| Crystal | Symmetry | Theory | Result | experimental value |
|---|---|---|---|---|
| Rb2Na5CaH4 | P4/mmm | r²SCAN | density 1.59 g/cm³; energy above competing phases 40 meV/atom; cohesive energy 1.75 eV/atom; states at Fermi level 0.26 per eV per atom | - |
| monoclinic Ge8 Rh3 Ru3 | C2, monoclinic | DFT-LDA | density 9.30 g/cm³; states at Fermi level 0.42 per eV per atom | - |
| orthorhombic Cs2 P3 | Fmmm, orthorhombic | r2SCAN+rVV10 | density 3.40 g/cm³; energy above competing phases -59 meV/atom; cohesive energy 3.06 eV/atom | - |
| ThCd2 | P6/mmm | r²SCAN | density 9.95 g/cm³; energy above competing phases -36 meV/atom; cohesive energy 2.91 eV/atom; states at Fermi level 0.74 per eV per atom | - |
| orthorhombic As1 Cu1 Na2 | Cmcm, orthorhombic | r²SCAN | density 3.70 g/cm³; energy above competing phases -30 meV/atom; cohesive energy 2.70 eV/atom | - |
| orthorhombic Se3 Y2 | Cmcm, orthorhombic | r2SCAN+D4 | density 5.35 g/cm³; energy above competing phases 32 meV/atom | Se3 Y2 (Fddd): density = 5.13 g/cm³ |
| monoclinic Ge2 S3 Se1 Sr2 | Cc, monoclinic | r²SCAN | density 4.17 g/cm³; energy above competing phases 37 meV/atom; cohesive energy 4.21 eV/atom | - |
| orthorhombic Bi1 Na1 O6 Ti2 | Pmc2_1, orthorhombic | r²SCAN | density 6.07 g/cm³; energy above competing phases 0 meV/atom; cohesive energy 5.63 eV/atom | Na0.5Bi0.5TiO3 (alloy, rhombohedral perovskite, R3c): density = 6.01 g/cm³ (ceramic, X-ray density, powder XRD Rietveld) |